First-principles data

1. hexagonal LaZn3As3 (space group P63/m, hexagonal): r2SCAN+rVV10 EFG V_zz (La) -10.6 ×10²¹ V/m², EFG asymmetry (La) 0.00, size of the La NMR quadrupolar coupling C_Q 52.9 MHz, highest zero-field quadrupole resonance frequency of the La nuclei 11.3 MHz, EFG V_zz (Zn) 7.61 ×10²¹ V/m², EFG asymmetry (Zn) 0.13
2. CaCu2GaGe (space group Imm2): r2SCAN orbital-resolved DOS at E_F for Ca 3d (eV⁻¹ per Ca atom) 0.36, orbital-resolved DOS at E_F for Cu 3d (eV⁻¹ per Cu atom) 0.11, orbital-resolved DOS at E_F for Ga 4s (eV⁻¹ per Ga atom) 0.057, orbital-resolved DOS at E_F for Ga 4p (eV⁻¹ per Ga atom) 0.30, orbital-resolved DOS at E_F for Ge 4s (eV⁻¹ per Ge atom) 0.030, orbital-resolved DOS at E_F for Ge 4p (eV⁻¹ per Ge atom) 0.45
3. YSnSi (space group Cmcm): r2SCAN average volume per atom 23.3 Å³/atom
4. cubic HfCo4Ni (space group F-43m, cubic): r2SCAN perceptual lightness L* 80, colour parameter a* 3, CIELAB yellow-blue coordinate b* -2, chroma in the CIE L*a*b* colour space 3
5. orthorhombic Fr2CuSb (space group Cmcm, orthorhombic): r2SCAN+rVV10 avg. Bader vol. (Fr) 44.5 Å^3, avg. Bader vol. (Cu) 25.5 Å^3, avg. Bader vol. (Sb) 48.7 Å^3
6. triclinic C18H12CuN6S4 (space group P-1, triclinic): r2SCAN+rVV10 bandgap pressure coefficient α_P -19.4 meV/GPa, calculated volume deformation potential of the band gap a_V 0.28 eV, calculated V(∂E_g^dir/∂V) -0.35 eV, bulk modulus 14.4 GPa
7. PbCoHBP2O9 (space group P-1): r2SCAN+U bulk elastic modulus 70 GPa
8. monoclinic NaAsP2O8 (space group C2/m, monoclinic): r2SCAN VB1–VB2 splitting 0.49 eV
9. CaRhAl11 (space group C2/m): r2SCAN unscreened plasma frequency 5.66 eV, v_F,rms 7.75 ×10⁵ m/s, figure of merit ρ_0λ 12.8 ×10⁻¹⁶ Ω m², minimum plasma energy ħω_p 4.44 eV, maximum plasma frequency 6.73 eV, ρλ product along the best axis 9.26 ×10⁻¹⁶ Ω m²
10. orthorhombic MgZr2In3 (space group Cmmm, orthorhombic): r2SCAN bare Drude plasma energy 4.16 eV, unscreened plasma energy (minimum over polarisation directions) 3.58 eV, ħω of the lowest plasmon 13.56 eV, α_s (opaque sample) 47 %, VLT (10 nm film) 21 %, hyperbolic window width 0.00 eV
11. cubic PdPtCuSb (space group F-43m, cubic): r2SCAN imaginary part of the interband dielectric function at 3 eV 11, imaginary part of the interband dielectric function at 5 eV 6.5
12. cubic Mg3Bi (space group Pm-3m, cubic): r2SCAN 450 nm reflectance 66 %, 550 nm reflectance 66 %, 633 nm reflectance 64 %, 650 nm reflectance 63 %
13. orthorhombic BaMg6Sn6 (space group Immm, orthorhombic): r2SCAN EFG V_zz (Ba) -1.97 ×10²¹ V/m², EFG asymmetry (Ba) 0.41, size of the Ba NMR quadrupolar coupling C_Q 11.3 MHz, highest zero-field quadrupole resonance frequency of the Ba nuclei 5.79 MHz
14. BaLaFeTiO6 (space group F-43m): r2SCAN+U shifted to the HSE06 gap direct absorption onset at α = 10 μm⁻¹ 4.22 eV, absorption coefficient at 589 nm from direct transitions 0.00 per μm, ideal solar cell efficiency for a 0.5 μm thick absorber with direct absorption only 1.5 %
15. CaPd2Zn3 (space group P6/mmm): r2SCAN occupation n_4d per Pd atom 9.6, band center ε_4d − E_F of occupied Pd states -3.24 eV, occupation n_3d per Zn atom 10, band center ε_3d − E_F of occupied Zn states -7.56 eV
16. orthorhombic K3AlSb2 (space group Ibam, orthorhombic): r2SCAN+rVV10 m_e* (DOS) 0.85 m₀, effective DOS N_c (T = 300 K) 2e+19 cm^-3, CB1–CB2 separation 0.54 eV, effective hole mass 1.4 m₀, m_dh* 2.2 m₀, N_v at 300 K 8.3e+19 cm^-3
17. Th6Mn23-type Y6Fe23: r2SCAN elastic stiffness constant C11 194 GPa, elastic stiffness constant C12 78.7 GPa, elastic stiffness constant C44 71.8 GPa
18. monoclinic La2PtAgZn (space group P21/m, monoclinic): r2SCAN orbital-resolved DOS at E_F for La 5d (eV⁻¹ per La atom) 1.14, orbital-resolved DOS at E_F for La 4f (eV⁻¹ per La atom) 0.12, orbital-resolved DOS at E_F for Pt 5d (eV⁻¹ per Pt atom) 0.12, orbital-resolved DOS at E_F for Ag 4d (eV⁻¹ per Ag atom) 0.044, orbital-resolved DOS at E_F for Zn 3d (eV⁻¹ per Zn atom) 0.007
19. orthorhombic Sr3In4Bi4 (space group Immm, orthorhombic): r2SCAN+rVV10 calculated band gap 0.00 eV
20. monoclinic BiMnO4 (space group P2/c, monoclinic): r2SCAN+U shifted to the HSE06 gap index of refraction at 589 nm for light polarized perpendicular to the ab-plane 2.68, refractive index along the b axis at 589 nm 3.18, refractive index n along [100] at λ = 589 nm 3.07
21. distorted perovskite SrHfS3: r2SCAN m_e* (DOS) 1.0 m₀, effective DOS N_c (T = 300 K) 2.6e+19 cm^-3, CB1–CB2 separation 0.00 eV, effective hole mass 0.68 m₀, m_dh* 0.81 m₀, N_v at 300 K 1.8e+19 cm^-3
22. orthorhombic Sr2NiAuSn4 (space group Amm2, orthorhombic): r2SCAN (remark: metallic, and in good metals electrons carry most of the heat) B/G 2.06, longitudinal sound velocity v_L 3.68 km/s, transverse speed of sound 2.00 km/s, average speed of sound 2.23 km/s, Debye temperature 224 K, minimum lattice thermal conductivity 0.49 W m-1 K-1
23. G-La2Si2O7: r2SCAN average Bader charge of La 2.26 e, average Bader charge of Si 3.31 e, average Bader charge of O -1.59 e
24. monoclinic MgAu2Ge (space group P21/m, monoclinic): r2SCAN size of the Ge NMR quadrupolar coupling C_Q 28.6 MHz, highest zero-field quadrupole resonance frequency of the Ge nuclei 4.72 MHz